formula  space group  case  method  mean atomic volume [Å³/atom]
monoclinic Y2Co2CIn2  C2/m  at 2.5 gigapascals  DFT-PBEsol  17.6
monoclinic KNaZn3O4  Cm  -  DFT-PBEsol  13.4